First-principles data

Compound	Case	Functional	Remark	Leaving-group distance d(P–O_lg) at the attacked P [Å]	Interatomic distance from the attacked P center to the N of the reacting molecule [Å]	Separation of the migrating hydrogen from the molecule-derived nitrogen [Å]	Distance between the leaving O and the transferred H [Å]
P-doped amorphous SiO2 (PSG) with eight Si atoms for every P atom (simulation cell Si<sub>32</sub>P<sub>4</sub>O<sub>74</sub>)	reaction P-O + NH3 → P-NH2 + H-O of one molecule with one P-O bond, once the molecule has reacted with one 1.59 Å bond between the attacked P (bonded to 4 O) and the leaving O (bonded to 2 P, bond angle 132°), selected for its low transition state	r²SCAN+rVV10	the glass is a bond-switching model	3.88	1.66	1.69	1.01